Calculated properties

Calculations on Mg$_{4}$Zn$_{3}$O$_{7}$ [C2/m] with GGA-PBE yield an enthalpy of formation of -2.08 eV atom⁻¹.
With r²SCAN, we obtain for Ba$_{3}$SnO$_{5}$ [I4/mcm] an enthalpy of formation of -2.53 eV atom⁻¹.
Calculations on tetragonal zirconia with LDA yield an enthalpy of formation of -3.82 eV atom⁻¹. When ZrO2 (phase not stated) is measured, the formation enthalpy is -1097 kJ/mol (298 K).
With GGA-PBEsol, we obtain for AgGa$_{4}$ [Ccce] an enthalpy of formation of 0.00 eV atom⁻¹.
Calculations on BiSbTe$_{3}$ [C2/m] with GGA-PBEsol (remark: doubtful: it relaxed to a cell whose proportions differ from the given one's by over 8%) yield an enthalpy of formation of -0.02 eV atom⁻¹.
With GGA-PBE, we obtain for rhombohedral BiAlO$_{3}$ an enthalpy of formation of -2.05 eV atom⁻¹.
Calculations on ScInTa$_{2}$O$_{8}$ [P2] with GGA-PBE yield an enthalpy of formation of -2.78 eV atom⁻¹.
Calculations on Zr$_{4}$TaNbW$_{2}$C$_{8}$ [P-1] with GGA-PBEsol yield an enthalpy of formation of -0.66 eV atom⁻¹.
Calculations on a two-dimensional crystal of Sb$_{2}$OTe$_{2}$ [C2/m] (1 layer) with PBE+D3(BJ) yield an enthalpy of formation of -0.32 eV atom⁻¹.
With LDA, we obtain for Sr4Zr3SnO12 [P4/m] (remark: doubtful: it includes the strain energy of another functional's geometry) an enthalpy of formation of -3.44 eV atom⁻¹.
With r²SCAN, we obtain for monoclinic KO$_{3}$Cl an enthalpy of formation of -0.83 eV atom⁻¹. When KO3Cl (P21/m) is measured, the formation enthalpy is -397.73 kJ/mol, or -0.82444 eV/atom (298.15 K).
With LAK, we obtain for rhombohedral TiAlO3 [R3c] (remark: doubtful: it includes the strain energy of another functional's geometry) an enthalpy of formation of -3.14 eV atom⁻¹.
With PET-OMat-S (machine-learned potential), we obtain for W$_{14}$TaMo [I-42m] an enthalpy of formation of 0.09 eV atom⁻¹.
With GGA-PBEsol, we obtain for LiNbS$_{3}$ [R3c] (remark: doubtful: it includes the strain energy of another functional's geometry) an enthalpy of formation of -0.96 eV atom⁻¹.
Calculations on ZnGeSb$_{2}$ [P-4m2] with vdW-DF-cx (remark: doubtful: it includes the strain energy of another functional's geometry) yield an enthalpy of formation of 0.19 eV atom⁻¹.
With LDA, we obtain for V$_{2}$SnMoO$_{8}$ [Immm] an enthalpy of formation of -2.38 eV atom⁻¹.
Calculations on Li2TaNbO6 [C2] with BLYP yield an enthalpy of formation of -2.80 eV atom⁻¹.
With GGA-PBE, we obtain for TaN [P-62m] (remark: doubtful: it includes the strain energy of another functional's geometry) an enthalpy of formation of -1.17 eV atom⁻¹. Experiment gives TaN (hexagonal) a formation enthalpy of -251 kJ/mol (298 K).
Calculations on WSiC2 [P3m1] with LDA (remark: doubtful: it includes the strain energy of another functional's geometry) yield an enthalpy of formation of 0.32 eV atom⁻¹.
Calculations on Ta$_{2}$Te [P4/nmm] with LDA (remark: doubtful: it includes the strain energy of another functional's geometry) yield an enthalpy of formation of -0.21 eV atom⁻¹.
Calculations on Hf$_{2}$GeSiO$_{8}$ [C2/m] with GGA-PBEsol (remark: doubtful: it includes the strain energy of another functional's geometry) yield an enthalpy of formation of -2.85 eV atom⁻¹.
With GGA-PBEsol, we obtain for HfTiGe2Si2 [F222] (remark: doubtful: it includes the strain energy of another functional's geometry) an enthalpy of formation of -0.54 eV atom⁻¹.
Calculations on monoclinic Cd2Hg6SSeTe6 [Pm] with r²SCAN yield an enthalpy of formation of -0.29 eV atom⁻¹.
With r2SCAN+rVV10, we obtain for Cu3Au-type MnPt$_{3}$ (remark: doubtful: it includes the strain energy of another functional's geometry) an enthalpy of formation of -0.52 eV atom⁻¹.